{"formula": "Ca2Ru3O8", "sg": "P1", "xc": "PBEsol", "remark": "doubtful: the moment doesn't fit the electron count, so bands are partly filled on this k-mesh", "electronic density of states near the Fermi level (within about 0.4 eV) [states/eV per atom]": 0.504, "electron spin polarization in an energy window around EF [%]": 0.17, "max. atomic spin moment ms [μ_B]": 0.808}
{"formula": "RhMgSr2O6", "sg": "I4/m, tetragonal", "case": "neutral Sr vacancy, 30-atom cell, from the pure elements", "xc": "r²SCAN", "remark": "not the ground state", "defect formation enthalpy ΔHf [eV]": 9.46}
{"formula": "MgLuScB6", "sg": "P-6m2", "xc": "TM", "mean atomic volume [Å^3/atom]": 10.1}
{"formula": "Al2Zn3Se6", "sg": "R3, rhombohedral", "case": "In-on-Zn substitution, 8.33% In", "xc": "r2SCAN+D4", "remark": "doubtful: the moment doesn't fit the electron count, so bands are partly filled on this k-mesh", "total spin moment ms of the cell [μ_B]": 0.750, "max. atomic spin moment ms [μ_B]": 0.181}
{"formula": "(001) Co2Mn3 surface", "sg": "C2/m, monoclinic", "case": "11.6 Å film", "xc": "MEAM (force field)", "E_surf [J/m^2]": 1.78}
{"formula": "(100) FeYF6 surface", "sg": "C2/m, monoclinic", "case": "13.1 Å film", "xc": "SCAN+rVV10", "E_vac − E_CBM [eV]": 8.14}
{"formula": "delafossite CuYO2", "sg": "R-3m, rhombohedral", "case": "Si-on-O substitution, 6.25% Si", "xc": "HSE06", "a [angstrom]": 3.548, "lattice constant c [angstrom]": 17.04, "avg. dopant–NN distance [angstrom]": 2.184, "change in average atomic volume [%]": 0.534}
{"formula": "RhY6Te2", "sg": "P31m, trigonal", "case": "neutral interstitial Te, 27-atom cell, from the pure elements", "xc": "PBEsol", "defect formation enthalpy ΔHf [eV]": 0.21}
{"formula": "ZnIrMnTi", "case": "thin film exposing the (110) face, about 8 Å thick", "xc": "PBEsol", "a [angstrom]": 4.233, "lattice parameter b [angstrom]": 5.986, "average nearest-neighbour interatomic distance [angstrom]": 2.492, "thickness excluding van der Waals radii [angstrom]": 7.104}
{"formula": "PdGaF6", "sg": "P-1", "xc": "AM05", "electronic density of states near the Fermi level (within about 0.4 eV) [states/eV per atom]": 0.421}
{"formula": "(010) Y6AsSb5 surface", "sg": "C2/m, monoclinic", "case": "19.3 Å film", "xc": "r²SCAN", "calculated band-gap energy [eV]": 0.00}
{"formula": "(110) Ru4WTa5 surface", "sg": "P4/mmm, tetragonal", "case": "9.0 Å film", "xc": "r2SCAN+D3(BJ)", "electronic density of states near the Fermi level (within about 0.2 eV) [states/eV per atom]": 0.613}